{"compound": "AlCl3 adsorbed on Ge(111), with one Cl on each top Ge atom", "system": "coverage 0.80 per nm², intact", "method": "r2SCAN+rVV10", "net Bader charge of the adsorbate [e]": 0.02, "vacuum level shift ΔE_vac due to adsorption [eV]": 0.55}
{"compound": "adsorbed RhCl(PF3) on Rh(111)", "method": "rev-vdW-DF2", "net Bader charge of the adsorbate [e]": -0.26, "ΔΦ upon adsorption (1 adsorbate per 1.01 nm²) [eV]": 0.19, "ω_max of the adsorbate (harmonic) [1/cm]": 788}